formula & space group & case & theory & result \\
\hline
PtCuCaGe$_{2}$ & I$\bar{4}$m2 & Ca-site Na, 1/5 substitution & r2SCAN & lattice parameter a 4.210 Å; c-axis length 10.21 Å; average of the 16 shortest interatomic distances from the doping site 3.272 Å; relative change in volume per atom -0.204 % \\
MnNi2Al3 & P4/mmm & - & r2SCAN & lattice parameter a 2.821 Å; c-axis length 9.365 Å \\